Simulation summary

At the PW91 level, PtIn2 (Fm-3m) shows a density of states within about 0.2 eV of the Fermi level of 0.403 states/eV per atom and a mean Fermi velocity of 10.86 10⁵ m/s.